Calculated properties

## the second transition state in the aqueous cleavage of the Si-P bond of SiH2(OH)-PH2 (a cluster model of phosphorus-doped silicon) by NH2O⁻, 3 further explicit waters, etchant at 1 mol/L, associative path; at this point: Si-P breaks
B3LYP-D4/C-PCM results
Si–P(leaving group) distance: 3.201 Å
imaginary-mode frequency νi (magnitude): 100 cm^-1